First-principles data

When Ta6Mo (space group C2/m) (+3% uniaxial strain along [010]) is calculated with GGA-PBEsol, the cell parameter a is 10.20 Å, the b lattice parameter is 3.340 Å, the c-axis lattice parameter is 7.243 Å, the D_calc is 16.08 g/cm^3, the mean nearest-neighbour distance is 2.782 Å and the shortest bond length from Mo to its first coordination sphere is 2.761 Å. We ran GGA-PBEsol on La1 N3 O6 (space group #160) (-1.2% isotropic strain within the (0001) plane) and found that its cell parameter a is 10.19 Å, its c-axis lattice parameter is 4.324 Å, its D_calc is 3.546 g/cm^3, its mean nearest-neighbour distance is 1.379 Å, its shortest bond length from O to its first coordination sphere is 1.249 Å and its maximum first-shell O–neighbour separation r_max is 1.265 Å. We ran GGA-PBE on In1 N1 O4 (space group #154) (ε_[11-20] = -1%, uniaxial) and found that its cell parameter a is 4.432 Å, its c-axis lattice parameter is 11.06 Å, its D_calc is 5.139 g/cm^3, its mean nearest-neighbour distance is 1.520 Å, its shortest bond length from N to its first coordination sphere is 1.376 Å and its maximum first-shell N–neighbour separation r_max is 1.397 Å. We ran GGA-PBE on CdZnO2 (space group P3m1) (at 10 GPa) and found that its cell parameter a is 3.321 Å, its c-axis lattice parameter is 11.29 Å, its D_calc is 6.462 g/cm^3, its mean nearest-neighbour distance is 2.021 Å and its mean Cd-site bond distance (CN = 4) is 2.151 Å. We ran PBE+U on CsPtFeF5 (space group Imma) and found that its cell parameter a is 6.932 Å, its b lattice parameter is 7.616 Å and its c-axis lattice parameter is 10.88 Å. When Al2PAs (space group Pmn21) (+1.6% biaxial strain in the (001) plane) is calculated with GGA-PBEsol, the cell parameter a is 3.997 Å, the b lattice parameter is 6.923 Å, the c-axis lattice parameter is 6.406 Å, the D_calc is 2.995 g/cm^3, the mean nearest-neighbour distance is 2.409 Å and the shortest bond length from Al to its first coordination sphere is 2.393 Å. We ran GGA-PBE on Co4 Ru1 Si10 (space group #139) (+2% isotropic strain within the (001) plane) and found that its cell parameter a is 3.852 Å, its c-axis lattice parameter is 27.14 Å, its D_calc is 5.093 g/cm^3, its mean nearest-neighbour distance is 2.337 Å, its shortest bond length from Si to its first coordination sphere is 2.324 Å and its maximum first-shell Si–neighbour separation r_max is 2.724 Å. We ran GGA-PBE on Ag1 Co1 V1 (space group #44) (remark: doubtful) and found that its cell parameter a is 2.966 Å, its b lattice parameter is 3.117 Å, its c-axis lattice parameter is 9.050 Å, its D_calc is 8.641 g/cm^3, its mean nearest-neighbour distance is 2.504 Å and its shortest bond length from Co to its first coordination sphere is 2.381 Å.